formula; space group; observed; method; ΔH_f [eV per atom]
KAgBr3; Pnma; -; r2SCAN; -1.03
orthorhombic Pt3ThLa2Ge3; Amm2, orthorhombic; -; r2SCAN; -1.18
monoclinic H6ONa2F6; C2/m, monoclinic; -; r2SCAN+rVV10; -1.94
trigonal Sc2NaI6; P312, trigonal; -; r2SCAN+rVV10; -1.42
orthorhombic CaBeO4H4; Fdd2, orthorhombic; -; r2SCAN+rVV10; -1.91
cubic vanadium(III) fluoride; Fd-3m, cubic; VF3 (R-3c): formation enthalpy = -319 kcal/mol, or -3.46 eV/atom (298 K); r2SCAN+U; -3.18
tetragonal Zn4Sm; I4/mmm, tetragonal; -; PBE; -0.32
monoclinic Au2Rb3I5; C2/m, monoclinic; -; PBE; -0.91
Ru2ZrSn; Fm-3m; -; r2SCAN; -0.66
KGa2; Imma; -; r2SCAN; -0.13
4H-CdI2; P63mc; CdI2 (hexagonal): formation enthalpy = -203.3 kJ/mol (298 K); HSEsol; -0.69
orthorhombic magnesium silicon nitride; Pmc21, orthorhombic; -; HSE06; -1.18
cubic RuNp; Pm-3m, cubic; -; PBE; 0.02
tetragonal MgK2Cl4; I4/mmm, tetragonal; -; r2SCAN+rVV10; -2.28
rhombohedral YLiO2; R-3m, rhombohedral; -; HSE06; -2.93
cubic CuCaH3; Pm-3m, cubic; -; r2SCAN; -0.36
tetragonal tungsten oxytribromide; P42/mnm, tetragonal; WOBr3 (phase not stated): formation enthalpy = -527 kJ/mol (single crystal); r2SCAN+rVV10; -1.09
NbRh; P4/mmm; -; PBE; -0.42
orthorhombic VNbB3; Cmcm, orthorhombic; -; r2SCAN; -0.82
orthorhombic dicobalt phosphide; -; formation enthalpy = -188 kJ/mol (298 K); r2SCAN; -0.40
orthorhombic LiBC2; Amm2, orthorhombic; -; r2SCAN+rVV10; -0.30
hexagonal VTiGeC; P63mc, hexagonal; -; r2SCAN; -0.71
rhombohedral Mo3VHf2; R-3m, rhombohedral; -; PBE; -0.17
tetragonal TaCu2LaBa2O8; P4/mmm, tetragonal; -; r2SCAN; -2.65